First-principles data

zirconium vanadium nitride ZrVN$_{2}$ [P$\bar{3}$m1, No. 164], $\mathrm{C_{i}}^{0}$, under -4.5% of biaxial strain in the (0001) plane (on the ordered crystal's own axes), 36-atom cell, from the pure elements; r2SCAN+SOC (remark: doubtful: it includes the strain energy of another functional's geometry); formation enthalpy: 4.91 eV
Na4IrO4 [I4/m], (001) surface, 4.8 Å film; PET-OMat-S (machine-learned potential); E$_{surf}$: 0.44 J m-2
tin germanide SnGe [Imm2, No. 44], $\mathrm{P_{Ge}}$ (site 3 of 5), 1 in 15; r2SCAN meta-GGA; lattice parameter a: 4.368 Å; cell parameter along the b axis: 4.320 Å; lattice parameter c: 30.56 Å; mean dopant-site bond length (CN = 4): 2.563 Å; lattice volume change on a per-atom basis: -0.099 %
aluminum indium gallium antimonide Al$_{2}$InGa$_{3}$Sb$_{6}$ [Cm, No. 8], (010) face, 6.6 Å film; GGA-PBEsol (remark: doubtful); work function Φ: 4.73 eV
tantalum niobium nitride TaNbN$_{2}$ [P$\bar{6}$, No. 174]; rev-vdW-DF2; density of states within about 0.4 eV of the Fermi energy: 0.117 states/eV per atom
indium aluminum nitride In$_{2}$AlN$_{3}$ [P3m1, No. 156], $\mathrm{Al_{In}}^{0}$ (site 1 of 2), 24-atom cell; r2SCAN meta-GGA; avg. 1NN radial relaxation around the defect (+ outward, − inward): -0.201 Å; largest atomic shift in the host crystal: 0.248 Å
yttrium scandium indium nitride YScInN$_{3}$ [I4mm, No. 107], (110) face, 9.4 Å film; PET-OMAD-S (machine-learned potential); E$_{surf}$: 0.94 J m-2
cupric oxide [P4$_{2}$/mmc, No. 131], (101) face, 10.1 Å film; PBE+D3(BJ); work function Φ: 5.35 eV [experimental value: CuO (C2/c): work function = 5.34 eV (photoelectric threshold of semiconductor, surface possibly not fully clean)]
W$_{5}$Ge$_{2}$Si$_{8}$ [I4mm, No. 107]; PET-MAD-S 1.6 (machine-learned potential); polycrystalline shear modulus in the Voigt-Reuss-Hill approximation: 169.7 GPa; Young's modulus (Voigt–Reuss–Hill average): 394.5 GPa; c$_{11}$: 363.6 GPa; c$_{12}$: 111.3 GPa; c$_{13}$: 86.64 GPa; c$_{33}$: 463.4 GPa
PdNiAl3 [P3m1]; DFT-LDA; E$_{form}$: -0.72 eV/atom
PbSi$_{3}$C$_{3}$Sn, $\mathrm{V_{C}}^{0}$ (site 1 of 3) in a sheet, 32-atom cell; PBE+D3 (remark: doubtful); work function Φ: 3.73 eV
IrPtGeSi [Pmn2$_{1}$, No. 31], (100) face, 7.2 Å film; PW91; work function Φ: 4.69 eV
GeSb$_{2}$STe$_{3}$ [R3m, No. 160], 2D sheet, 1 layer; rev-vdW-DF2 (remark: doubtful); ionisation energy: 4.70 eV
L11 PtPd, (11$\bar{2}$0) face, 8.2 Å film; revPBE; density of states within about 0.2 eV of the Fermi energy: 1.887 states/eV per atom
Ba2FeTaO6 [P4/mmm], neutral Ba vacancy, 30-atom cell; GGA-PBE (remark: not the ground state); density of states within about 0.4 eV of the Fermi energy: 0.155 states/eV per atom; spin polarisation of the electronic states near the Fermi level: 28.19 %; cell spin magnetic moment: 12.84 μB; maximum local spin moment: 3.662 μB
zirconium titanium nitride ZrTi$_{4}$N$_{5}$ [Immm, No. 71], (001) face, 22.7 Å film; revPBE (remark: doubtful: it includes the strain energy of another functional's geometry); E$_{surf}$: 2.40 J m-2
indium gallium arsenide In$_{4}$GaAs$_{5}$ [Cm, No. 8], $\mathrm{As_{In}}^{0}$ (site 2 of 2), 30-atom cell; GGA-PBE; avg. 1NN radial relaxation around the defect (+ outward, − inward): -0.025 Å; largest atomic shift in the host crystal: 0.034 Å
Bi$_{3}$SbAsO$_{4}$Cl [P1, No. 1]; GGA-PBE; calculated band gap: 0.96 eV
GeSb$_{2}$Se$_{4}$ [R3m, No. 160]; rev-vdW-DF2; calculated band gap: 0.26 eV
monoclinic indium monoselenide [C2/m, No. 12]; PBE+D3(BJ); mean atomic volume: 25.9 A^3/atom
niobium; WC; density of states within about 0.2 eV of the Fermi energy: 1.486 states/eV per atom; mean Fermi velocity ⟨v$_{F}$⟩: 5.717 10⁵ m/s
WMoS$_{2}$Te$_{2}$ [Cm, No. 8], 2D sheet, 2 layers; DFT-LDA; ionisation energy: 5.20 eV
Ag5CuSn2 [Pm]; PET-OMAD-S (machine-learned potential); E$_{form}$: -0.01 eV/atom
rocksalt manganese(II) oxide [Fm$\bar{3}$m, No. 225], (001) face, 4.3 Å film; GGA-PBEsol (remark: not the ground state); density of states within about 0.2 eV of the Fermi energy: 0.354 states/eV per atom; spin polarisation of the electronic states near the Fermi level: -13.20 %; maximum local spin moment: 4.274 μB
molybdenum indium telluride Mo$_{3}$InTe$_{3}$ [P6$_{3}$/m, No. 176], $\mathrm{Pb_{In}}$, 1 in 4; revPBE (remark: doubtful: it includes the strain energy of another functional's geometry); energy of substitution: 0.70 eV
Cd2AsPSe6 [R3]; r2SCAN+D3(BJ); directionally averaged hole effective mass (harmonic mean): 0.848 m0; polycrystalline shear modulus in the Voigt-Reuss-Hill approximation: 15.93 GPa; Young's modulus (Voigt–Reuss–Hill average): 40.13 GPa; ΔE$_{mix}$ vs. R$\bar{3}$ CdPSe$_{3}$ and R$\bar{3}$ CdAsSe$_{3}$: 2.583 meV/atom; polycrystalline Poisson's ratio ν (Hill average): 0.259
Zr3Cu3AuPb2 [P-62m]; GGA-PBEsol; mean atomic volume: 18.5 A^3/atom
manganese telluride [Fm$\bar{3}$m, No. 225], (110) face, 5.9 Å film; GGA-PBEsol (remark: not the ground state); E$_{surf}$: 0.70 J m-2
zincblende cadmium oxide, (110) face, 14.6 Å film; PBE+D3(BJ) (remark: doubtful: it includes the strain energy of another functional's geometry); E$_{surf}$: 0.92 J m-2 [experimental value: CdO (Fm-3m): mean surface energy = 0.5 J/m² (rough surface enthalpy from heat of dissolution of powder, heat of solution calorimetry)]
Ga$_{4}$AlAsPSb$_{3}$ [P1, No. 1]; GGA-PBE; density ρ: 4.847 g/cm³; mean nearest-neighbour distance: 2.526 Å; lattice parameter a: 7.302 Å; cell parameter along the b axis: 8.460 Å; lattice parameter c: 9.440 Å; mean As–neighbor distance (4 nearest neighbors): 2.530 Å
L12 TiNi3 [Pm-3m], (111) surface, 8.2 Å film; r2SCAN meta-GGA; mean nearest-neighbour distance: 2.461 Å; separation of the film's two opposite outermost atomic planes: 6.107 Å; smallest interatomic separation: 2.427 Å
Sn2GeSe6 [P-31m], neutral Se vacancy, 27-atom cell, from the pure elements; DFT-LDA (remark: doubtful: it relaxed to a cell whose proportions differ from the given one's by over 8%); formation enthalpy: 0.49 eV